DFT results

silicon carbide (SiC) (P6$_3$mc), chlorine replacing carbon at the silicon-core 90° Shockley partial basal dislocation, 4H polytype, Burgers vector 1/3⟨1-100⟩, line along ⟨11-20⟩, glide plane (0001), core structure: glide set, with the single-period reconstruction, one defect per 12.3 Å of line
functional: r²SCAN
shortest bond length of Cl at the dislocation core in the +1 charge state: 2.15 angstrom
Löwdin Q(Cl), core site, charge state +1: 0.12 e
distance from the dislocation core center to the most stable site, q = +1: 1.9 angstrom
Voronoi excess volume, before segregation, of its most favourable core site at charge +1: 0.5 %

silicon (Si) (Fd$\bar{3}$m), Cl interstitial at the perfect 60° dislocation, Burgers vector 1/2⟨110⟩, line along ⟨110⟩, glide plane (111), core structure: glide set, with a 5/7 ring and its core atoms paired along the line, one defect per 15.4 Å of line
functional: r²SCAN
shortest bond length of Cl at the dislocation core in the +1 charge state: 2.23 angstrom
Löwdin Q(Cl), core site, charge state +1: -0.06 e
distance from the dislocation core center to the most stable site, q = +1: 2.6 angstrom
Voronoi excess volume, before segregation, of its most favourable core site at charge +1: 7.3 %